First-principles data

According to DFT (PBEsol), the neutral point defect V_Mo (site 1 of 4) in Mo4C3 in R3m, no. 160 (28-atom supercell) has a DOS within ~0.4 eV of E_F of 0.547 states/eV per atom.